crystal	space group	system	theory	remark	result
Ir6SiGe	I-42m	+0.75% uniaxial strain along [001]	r2SCAN-L	-	D(E) averaged from about 0.2 eV below to about 0.2 eV above E_F 0.602 states/eV per atom; energy relative to the unstrained structure 0.687 meV atom⁻¹; axial stress under uniaxial loading (tensile positive) 2.401 GPa
InPdAu	#12	-	AM05	-	D(E) averaged from about 0.2 eV below to about 0.2 eV above E_F 0.382 states/eV per atom
MgNi3S4	P-43m	+1.5% shear strain between [001] and [110]	DFT (PBEsol)	-	D(E) averaged from about 0.2 eV below to about 0.2 eV above E_F 0.812 states/eV per atom; energy relative to the unstrained structure 0.251 meV atom⁻¹; τ_shear 0.325 GPa
MoSi2-type AlCr₂	-	+0.8% (110) biaxial strain	TM	-	D(E) averaged from about 0.2 eV below to about 0.2 eV above E_F 0.833 states/eV per atom; average electron speed at the Fermi level 2.802 10⁵ m/s; energy relative to the unstrained structure 1.934 meV atom⁻¹; mean in-plane stress (negative in compression) 3.117 GPa
MoP2	C2/m	-	SCAN+rVV10	-	D(E) averaged from about 0.2 eV below to about 0.2 eV above E_F 0.205 states/eV per atom
ZnLaSi	#129	with the lattice vectors of LaZnAl	optB88-vdW	-	D(E) averaged from about 0.2 eV below to about 0.2 eV above E_F 0.927 states/eV per atom
Ni₂Nb	#191	with the lattice vectors of MoNi₂	LAK	-	D(E) averaged from about 0.2 eV below to about 0.2 eV above E_F 1.185 states/eV per atom; average electron speed at the Fermi level 3.672 10⁵ m/s; maximum local spin moment 0.002 Bohr magnetons
yttrium monocarbide (YC)	#63	-	r2SCAN+SOC	-	D(E) averaged from about 0.2 eV below to about 0.2 eV above E_F 0.420 states/eV per atom; average electron speed at the Fermi level 4.683 10⁵ m/s
TaLaAs	#129	-	optB88-vdW	doubtful	D(E) averaged from about 0.2 eV below to about 0.2 eV above E_F 0.813 states/eV per atom
In₄Cu₂Ni	#166	-	hybrid DFT (HSE06)	-	D(E) averaged from about 0.2 eV below to about 0.2 eV above E_F 0.361 states/eV per atom
In₂Zr₄BO	#164	-	vdW-DF3-opt2	-	D(E) averaged from about 0.2 eV below to about 0.2 eV above E_F 0.507 states/eV per atom
Al₂AgCuCo₄	#65	+3% (001) biaxial strain	HISS	doubtful: the run may have ended in a false, metastable or unconverged electronic or spin state	D(E) averaged from about 0.2 eV below to about 0.2 eV above E_F 0.289 states/eV per atom; spin polarisation near the Fermi level -11.65 %; maximum local spin moment 1.902 Bohr magnetons; energy relative to the unstrained structure 168.4 meV atom⁻¹; mean in-plane stress (negative in compression) 4.786 GPa
NiIr₂Ba	#160	-	hybrid DFT (HSE06)	-	D(E) averaged from about 0.2 eV below to about 0.2 eV above E_F 0.579 states/eV per atom; average electron speed at the Fermi level 1.187 10⁵ m/s
AgCo₂Ru	#156	at a pressure of 9 GPa	OFR2	-	D(E) averaged from about 0.2 eV below to about 0.2 eV above E_F 0.851 states/eV per atom; average electron speed at the Fermi level 3.345 10⁵ m/s; spin polarisation near the Fermi level -7.09 %; maximum local spin moment 1.717 Bohr magnetons
Ge2Si2C	R3m	+2.4% biaxial strain in the (0001) plane	GFN1-xTB (tight binding)	-	D(E) averaged from about 0.2 eV below to about 0.2 eV above E_F 0.046 states/eV per atom; energy relative to the unstrained structure 11.29 meV atom⁻¹; mean in-plane stress (negative in compression) 4.072 GPa
Ti3Ir2CoAl3	P-62m	-	optB88-vdW	-	D(E) averaged from about 0.2 eV below to about 0.2 eV above E_F 0.510 states/eV per atom; spin polarisation near the Fermi level 16.20 %; maximum local spin moment 0.389 Bohr magnetons
Rh3Ag2Sb	P-3m1	-2.4% biaxial strain in the (0001) plane	DFT-LDA	-	D(E) averaged from about 0.2 eV below to about 0.2 eV above E_F 0.857 states/eV per atom
Cu₃HfS₄	#215	-	HISS	-	D(E) averaged from about 0.2 eV below to about 0.2 eV above E_F 0.867 states/eV per atom
tetragonal IrV	-	-	DFT (PBEsol)	-	D(E) averaged from about 0.2 eV below to about 0.2 eV above E_F 1.082 states/eV per atom; average electron speed at the Fermi level 4.499 10⁵ m/s
Zr3MnO	Pm-3m	-3% uniaxial strain along [110]	DFT (r2SCAN)	-	D(E) averaged from about 0.2 eV below to about 0.2 eV above E_F 0.706 states/eV per atom; spin polarisation near the Fermi level -30.40 %; maximum local spin moment 4.082 Bohr magnetons; energy relative to the unstrained structure 7.514 meV atom⁻¹; axial stress under uniaxial loading (tensile positive) -4.593 GPa
AlTi₃C	#221	-	LAK	-	D(E) averaged from about 0.2 eV below to about 0.2 eV above E_F 0.583 states/eV per atom
CdPtSn2O6	Cmmm	+1.5% uniaxial strain along [001], other dimensions held	TM	-	D(E) averaged from about 0.2 eV below to about 0.2 eV above E_F 0.078 states/eV per atom; energy relative to the unstrained structure 1.979 meV atom⁻¹; axial stress under uniaxial loading (tensile positive) 3.855 GPa
NiAu4Li	P4/mmm	-	DFT-LDA	-	D(E) averaged from about 0.2 eV below to about 0.2 eV above E_F 0.504 states/eV per atom
Ti2Si3	P63/mmc	-	DFT (r2SCAN)	-	D(E) averaged from about 0.2 eV below to about 0.2 eV above E_F 0.430 states/eV per atom
AlCuPdIr	#216	-	GAM	-	D(E) averaged from about 0.2 eV below to about 0.2 eV above E_F 0.382 states/eV per atom; average electron speed at the Fermi level 5.313 10⁵ m/s; isotropic shear modulus μ (Hill approximation) 90.15 GPa; VRH-averaged elastic modulus E 230.6 GPa; elastic stiffness constant C11 241.4 GPa; elastic stiffness constant C12 140.1 GPa
InScMgCa	#216	-	optB88-vdW	-	D(E) averaged from about 0.2 eV below to about 0.2 eV above E_F 0.677 states/eV per atom; average electron speed at the Fermi level 2.944 10⁵ m/s
Zn₂AuAgZr₂	#187	at a pressure of 2.5 GPa	DFT-LDA	-	D(E) averaged from about 0.2 eV below to about 0.2 eV above E_F 0.561 states/eV per atom
Sn₄AgPd	#123	-	HISS+SOC	-	D(E) averaged from about 0.2 eV below to about 0.2 eV above E_F 0.378 states/eV per atom
NbHf₂Se₂Te₄	#156	+1.5% strain along the [112̄0] axis, no transverse cell relaxation	HSE06+D3(BJ)	-	D(E) averaged from about 0.2 eV below to about 0.2 eV above E_F 0.329 states/eV per atom; energy relative to the unstrained structure 1.697 meV atom⁻¹; axial stress under uniaxial loading (tensile positive) 1.458 GPa
InZn₂Hf₃	#123	+1% strain along the [001] axis, no transverse cell relaxation	OFR2	-	D(E) averaged from about 0.2 eV below to about 0.2 eV above E_F 0.742 states/eV per atom
InNi₂	#227	with the lattice vectors of Cu₂In	DFT-LDA	-	D(E) averaged from about 0.2 eV below to about 0.2 eV above E_F 1.343 states/eV per atom; maximum local spin moment 0.000 Bohr magnetons
TaSiP	#129	-	DFT (PBEsol)	-	D(E) averaged from about 0.2 eV below to about 0.2 eV above E_F 0.229 states/eV per atom; isotropic shear modulus μ (Hill approximation) 112.0 GPa; VRH-averaged elastic modulus E 280.8 GPa; elastic stiffness constant C11 330.6 GPa; elastic stiffness constant C12 119.2 GPa; elastic stiffness constant C13 96.27 GPa